Calculations on an O vacancy with one H inside, in amorphous InSiO (cation ratio In:Si = 14:1) (charge: -1, H–In bonds: 1.85 Å and 1.95 Å, nearest O to H: 2.48 Å) with r2SCAN meta-GGA (remark: a learned potential made the glass; this method's wavenumbers just missed their lab check) yield a highest harmonic wavenumber of H of 1526 cm-1 and a Bader charge of H of -0.47 e.
With r2SCAN meta-GGA, we obtain for an O vacancy with one H inside, in amorphous SnZnO (cation ratio Sn:Zn = 2:1) (charge: +1, H–Sn bond: 1.71 Å, nearest O to H: 2.24 Å) (remark: a learned potential made the glass; this method's wavenumbers just missed their lab check) a highest harmonic wavenumber of H of 1940 cm-1 and a Bader charge of H of -0.33 e.
With r2SCAN meta-GGA, we obtain for H interstitial in an amorphous In-Ge mixed oxide (In:Ge = 5:1 by moles of metal) (charge: -1, H–In bonds: 1.89 Å and 2.00 Å, nearest O to H: 2.72 Å) (remark: a learned potential made the glass; this method's wavenumbers just missed their lab check) a highest harmonic wavenumber of H of 1361 cm-1 and a Bader charge of H of -0.46 e.
Calculations on H interstitial in an amorphous Sn-Zn mixed oxide (Sn:Zn = 1:2 by moles of metal) (total charge -1, H lying 2.40 Å from the closest O and forming bonds of 1.65, 1.89 and 2.23 Å to Zn) with r2SCAN meta-GGA (remark: a learned potential made the glass; this method's wavenumbers just missed their lab check) yield a highest harmonic wavenumber of H of 1385 cm-1 and a Bader charge of H of -0.45 e.
Calculations on an O vacancy holding one H in amorphous In-Sc oxide (In:Sc = 5:1) (charge +1, with H bonded to In at 1.95 Å, In at 2.20 Å, Sc at 2.28 Å, and 2.55 Å from the nearest O) with r2SCAN meta-GGA (remark: a learned potential made the glass; this method's wavenumbers just missed their lab check) yield a highest harmonic wavenumber of H of 1189 cm-1 and a Bader charge of H of -0.56 e.